## am-InGaZnO4, Ga atom (bonded to 4 O; 3.48 Å from the defect) at an O vacancy (charge +2; the missing O was bonded to 1 In, 2 Ga and 1 Zn; nearest metals Ga at 2.2 Å, Ga at 2.2 Å, In at 2.3 Å, Zn at 2.7 Å and In at 3.3 Å)
r2SCAN results
remark: not checked against measurements; a learned potential made the glass; without the cell's charged background, about 0.2 eV higher per unit of positive charge; with the core hole its sign may differ
initial-state ΔBE(Ga 1s) vs. the Ga mean in the defect-free film: 0.11 eV
Ga 1s binding energy shift without final-state effects, relative to the same atom in the absence of the defect: 0.22 eV